VCo₂Si₃ (P4̄m2) by HSE06 → calculated band gap 0.0 eV
Ge₄S₂SeTe (Cm) by M11 → calculated band gap 4.6 eV
TeS2 (C2), +3.6% biaxial strain in the (100) plane, other dimensions held by HSE06+D3(BJ) → calculated band gap 1.7 eV
Sc₂Se₃ (R3̄) by HSE06 → calculated band gap 1.8 eV; vs observed: Sc2Se3 (Fddd): band gap = 2.13 eV